1. ordered CdS₀.₆Te₀.₄ in No. 119: HSE calculated smallest direct gap 1.274 eV